1. rhombohedral intermetallic CoPtFe₅ (space group R3m): DFT (PBEsol) magnetic moment 2.14 μB/atom
2. AgSmS2 (space group R-3m): PBEsol+U magnetic moment 1.30 μB/atom